second transition state in the aqueous oxidation of the Ge-Si bond of GeF3-SiH3 (a cluster model of SiGe) by H2O2, 3 further explicit waters, etchant at 1 mol/L, multistep oxidation; at this point: Ge-O forms, O-O breaks and H transfer by B3LYP-D4/C-PCM → Ge–Si(leaving group) distance 4.691 Å, magnitude of the imaginary wavenumber 448 cm-1, interatomic distance r(Ge-O) for the developing bond 2.293 Å, angle between the incoming and leaving groups at the reaction center 19 deg